TbAu2TlAs2 (P63/mmc, hexagonal) was studied in r2SCAN meta-GGA (remark: 4f moments left out), where its magnetic moment per atom equals 0.00 μB per atom.
Na21Sr2O(CN2)11(NH2) (P1) was studied in r2SCAN+rVV10, where its magnetic moment per atom equals 0.00 μB per atom.
Within r2SCAN meta-GGA, Cu4Al4Si7Se10S8 (P1) is found to have a magnetic moment per atom of 0.00 μB per atom.
Within r2SCAN+rVV10, K2TcO3F3 (P3m1) is found to have a magnetic moment per atom of 0.00 μB per atom.
NaBi2FeO6 (R3, rhombohedral) was studied in r2SCAN+U+rVV10, where its magnetic moment per atom equals 0.00 μB per atom.
BiAsO3 (Pna21) was studied in r2SCAN meta-GGA, where its magnetic moment per atom equals 0.00 μB per atom.
Within r2SCAN meta-GGA, Ir6Ge2B (P-62m) is found to have a magnetic moment per atom of 0.00 μB per atom.
Within r2SCAN meta-GGA, rock-salt RbF is found to have a magnetic moment per atom of 0.00 μB per atom.